| crystal | symmetry | system | theory | result |
|---|---|---|---|---|
| MgCdSe2 | P-3m1 | - | DFT-PBEsol | elastic constant C33 130.1 GPa; elastic constant C44 14.48 GPa; Poisson's ratio (Hill average) 0.353; longitudinal speed of sound in a polycrystal 4.113 km/s; transverse speed of sound in a polycrystal 1.961 km/s; elastic Debye temperature 236.1 K |
| Pd3Cu2 | R-3m | - | DFT-PBEsol | elastic constant C33 312.9 GPa; elastic constant C44 58.16 GPa; Poisson's ratio (Hill average) 0.342; longitudinal speed of sound in a polycrystal 5.033 km/s; transverse speed of sound in a polycrystal 2.469 km/s; elastic Debye temperature 347.5 K |
| Zr2NiAs2 | P63/mmc | - | DFT-PBEsol | elastic constant C33 176.4 GPa; elastic constant C44 102.2 GPa; Poisson's ratio (Hill average) 0.284; longitudinal speed of sound in a polycrystal 5.770 km/s; transverse speed of sound in a polycrystal 3.169 km/s; elastic Debye temperature 408.6 K |
| Sc3Ir2Mg3 | P-62m | - | DFT-PBEsol | elastic constant C33 129.3 GPa; elastic constant C44 39.59 GPa; Poisson's ratio (Hill average) 0.338; longitudinal speed of sound in a polycrystal 4.624 km/s; transverse speed of sound in a polycrystal 2.287 km/s; elastic Debye temperature 284.8 K |
| RhCu3Al6 | P3m1 | - | DFT-r2SCAN | elastic constant C33 311.5 GPa; elastic constant C44 80.43 GPa; Poisson's ratio (Hill average) 0.223; longitudinal speed of sound in a polycrystal 6.879 km/s; transverse speed of sound in a polycrystal 4.107 km/s; elastic Debye temperature 551.3 K |
| V4Fe2NiPtSn4 | I-4 | - | DFT-HSE06 | elastic constant C33 276.3 GPa; elastic constant C44 33.57 GPa; Poisson's ratio (Hill average) 0.390; longitudinal speed of sound in a polycrystal 5.037 km/s; transverse speed of sound in a polycrystal 2.141 km/s; elastic Debye temperature 282.8 K |
| RbMgIrCl6 | P312 | - | DFT-PBEsol | elastic constant C33 24.24 GPa; elastic constant C44 7.27 GPa; median energy of the optical transitions 8.684 eV; Poisson's ratio (Hill average) 0.306; longitudinal speed of sound in a polycrystal 3.074 km/s; transverse speed of sound in a polycrystal 1.625 km/s |
| Mg2La2Sb2As | I4/mmm | - | DFT-HSE06 | elastic constant C33 111.1 GPa; elastic constant C44 23.98 GPa; Poisson's ratio (Hill average) 0.240; longitudinal speed of sound in a polycrystal 4.339 km/s; transverse speed of sound in a polycrystal 2.539 km/s; elastic Debye temperature 273.6 K |
| YGeTaO6 | P-31c | on the lattice of YTiTaO6 | DFT-PBEsol | elastic constant C33 180.3 GPa; elastic constant C44 75.60 GPa; Poisson's ratio (Hill average) 0.292; longitudinal speed of sound in a polycrystal 6.173 km/s; transverse speed of sound in a polycrystal 3.343 km/s; elastic Debye temperature 481.0 K |
| Mo8Cr | I4/mmm | - | DFT-PBEsol | elastic constant C33 483.9 GPa; elastic constant C44 102.7 GPa; Poisson's ratio (Hill average) 0.308; longitudinal speed of sound in a polycrystal 6.593 km/s; transverse speed of sound in a polycrystal 3.470 km/s; elastic Debye temperature 469.5 K |
| TlInF6 | R-3 | - | DFT-r2SCAN | elastic constant C33 68.35 GPa; elastic constant C44 34.71 GPa; transverse speed of sound in a polycrystal 1.713 km/s; elastic Debye temperature 229.0 K |
| Sr3Al3Si2SbO14 | P321 | - | DFT-r2SCAN | elastic constant C33 218.0 GPa; elastic constant C44 65.50 GPa; Poisson's ratio (Hill average) 0.288; longitudinal speed of sound in a polycrystal 6.728 km/s; transverse speed of sound in a polycrystal 3.673 km/s; elastic Debye temperature 521.9 K |
| YGaSnSi | P4/mmm | - | DFT-PBEsol | elastic constant C33 113.0 GPa; elastic constant C44 34.21 GPa; Poisson's ratio (Hill average) 0.292; longitudinal speed of sound in a polycrystal 4.425 km/s; transverse speed of sound in a polycrystal 2.397 km/s; elastic Debye temperature 291.2 K |
| Rh3CuAl4 | P4/mmm | - | DFT-r2SCAN | elastic constant C33 280.6 GPa; elastic constant C44 122.1 GPa; Poisson's ratio (Hill average) 0.268; longitudinal speed of sound in a polycrystal 6.606 km/s; transverse speed of sound in a polycrystal 3.717 km/s; elastic Debye temperature 521.8 K |
| PbO | P63mc | - | rev-vdW-DF2 | elastic constant C33 25.96 GPa; elastic constant C44 8.00 GPa; Poisson's ratio (Hill average) 0.416 |
| Ta5CoSi2 | P-4m2 | on the lattice of V5CoSi2 | DFT-r2SCAN | elastic constant C33 912.3 GPa; elastic constant C44 140.7 GPa; Poisson's ratio (Hill average) 0.329; longitudinal speed of sound in a polycrystal 6.707 km/s; transverse speed of sound in a polycrystal 3.385 km/s; elastic Debye temperature 489.9 K |